DFT results

Nb at the coincidence interface between Ru(0001) and β-Si3N4(0001) (one impurity atom per 1.58 nm², near-coincidence match of 25:3 surface cells, in-plane rotation 30°, misfit accommodated by straining Si3N4 2.6% and 2.6%) was studied in RPBE (remark: not checked against measurements; an idealized interface, with no sites tried inside the Si3N4), where its segregation energy at the most stable site, relative to a substitutional site in bulk Ru (negative = favorable segregation) equals -1.05 eV. Within DFT (r2SCAN), Cl solute at the (21-31) twin boundary in hexagonal close-packed Ru (replacing Ru at the most open boundary site, coverage of one solute atom per 0.93 nm²) (remark: this method missed its lab check) is found to have an E_seg relative to a substitutional site in bulk Ru (negative if bound) of -2.43 eV. interfacial Zn at coincident Ru(0001)/TiN(001) (one impurity atom per 1.01 nm², near-coincidence match of 16:11 surface cells, in-plane rotation 4.3°, misfit accommodated by straining TiN 3.1% and -0.2%) was studied in RPBE (remark: not checked against measurements; an idealized interface, with no sites tried inside the TiN), where its segregation energy at the most stable site, relative to a substitutional site in bulk Ru (negative = favorable segregation) equals -1.06 eV. Within DFT (r2SCAN), Ta at the coincidence boundary between Ru (0001) and hexagonal wurtzite AlN (000-1) terminated by N (substitutional at the Ru site under greatest compression, 0.76 nm² per solute, 4:3 supercell matching, rotation 30°, in-plane strain in AlN of 0.5% and 0.5%) (remark: not checked against measurements; an idealized interface, with no sites tried inside the AlN) is found to have an E_seg relative to a substitutional site in bulk Ru (negative if bound) of -0.13 eV. Within RPBE, Al at the Ru(0001)/Si-terminated 3C-SiC(111) coincidence interface (one impurity atom per 0.76 nm², near-coincidence match of 4:3 surface cells, in-plane rotation 30°, misfit accommodated by straining SiC 1.4% and 1.4%) (remark: not checked against measurements; an idealized interface, with no sites tried inside the SiC) is found to have a segregation energy at the most stable site, relative to a substitutional site in bulk Ru (negative = favorable segregation) of -0.57 eV. Sn at the Ru(0001)/Ti(0001) coincidence interface (substituted for Ru at a distance of 3.2 Å from the interface, solute areal density 1/(1.01 nm²), lattice-matched with 16:13 surface cells at a relative rotation of 13.9°, Ti lattice strained 2.2% and 2.2%) was studied in DFT (r2SCAN) (remark: not checked against measurements; an idealized interface, with no sites tried inside the Ti), where its E_seg relative to a substitutional site in bulk Ru (negative if bound) equals -0.54 eV.